First-principles data

crystal, theory, Al-C distance to the leaving ligand in the reactant [Å], total Wiberg-Mayer bond order to the leaving ligand, relaxed force constant of the bond that breaks [N/m], Bader charge on the leaving ligand in the reactant [e], electronic dissociation energy to unrelaxed fragments [kJ/mol]
gas-phase reaction AlMe2(CH2Ph) → AlMe2 + CH2Ph, PBE0-D3(BJ), 1.977, 0.72, 209, -0.77, 337
gas-phase reaction AlMe2(SiH3) → AlMe(SiH3) + Me, PBE0-D3(BJ), 1.956, 0.85, 225, -0.76, 376
gas-phase reaction AlMe2(CH2SiMe3) → AlMe2 + CH2SiMe3, PBE0-D3(BJ), 1.951, 0.81, 222, -0.77, 392
the gas-phase reaction AlEtCl2 → AlCl2 + Et, PBE0-D3(BJ), 1.938, 0.83, 236, -0.69, 359
gas-phase reaction Al(iBu)Cl2 → AlCl2 + iBu, PBE0-D3(BJ), 1.938, 0.82, 237, -0.69, 365